According to PBEsol, ordered InGa₀.₅Al₀.₅O₃ (space group Cm) ((001)-plane biaxial strain: +1%) has a mean atomic volume of 11.8 A^3/atom.